DFT results

Crystal	Space group	Method	Magnetic moment [μB/atom]
CuPb5Br12	C2/m, no. 12	r²SCAN+U+rVV10	0.06
Ga3Ru4Sc	Pmmm, no. 47	r²SCAN	0.14
PaFeSi2O8	I-4m2, no. 119	r²SCAN+U	0.00
Ni3Li3O3F5	Cm, no. 8	r²SCAN+U	0.00
orthorhombic CuGeO3	Pmma	r²SCAN+rVV10	0.00
GaRhNiTi	F-43m, no. 216	r²SCAN	0.00
MoMnCo2	P4/mmm	r²SCAN	1.71
K2NbBr6	P21/c	r²SCAN+rVV10	0.11
MnNBr3	C2/m, no. 12	r²SCAN+U+rVV10	0.00
Ir3NiSc4	I4/mmm, no. 139	r²SCAN	0.00
BiMnF5	C2/c	r²SCAN+U	0.00
AmNiAtO6	P312, no. 149	r²SCAN+U	0.67